Calculated properties

Bi$_2$Ni$_2$S$_5$ (P2$_1$/m) / r²SCAN+rVV10 / volume: 20.3 A^3/atom
Lu$_2$TeO$_6$ (Aea2), non-spin-polarized / r2SCAN meta-GGA / volume: 12.6 A^3/atom
Nb2MnB2 (P4/mbm) / r2SCAN meta-GGA / volume: 11.5 A^3/atom
ZrAu$_2$AsP (Pm) / r²SCAN+rVV10 / volume: 19.4 A^3/atom
BiScSe$_3$ (Pnma) / r²SCAN+rVV10 / volume: 26.6 A^3/atom
W4Si3 (P4/nmm) / r2SCAN meta-GGA / volume: 14.3 A^3/atom
Ti$_7$TaFe$_8$ (Pm$\bar{3}$m) / r2SCAN meta-GGA / volume: 13.0 A^3/atom
Ca3TiO5 (P21), no spin / r2SCAN meta-GGA / volume: 13.3 A^3/atom
GaZr$_3$N$_5$ (P2$_1$/c) / r2SCAN meta-GGA / volume: 13.3 A^3/atom
SrAuGe (I4$_1$md) / r2SCAN meta-GGA / volume: 25.1 A^3/atom
ZnAl$_2$GeSe$_6$ (C2) / r²SCAN+rVV10 / volume: 24.4 A^3/atom
Ir2AsO5 (P-1) / r²SCAN+rVV10 / volume: 12.1 A^3/atom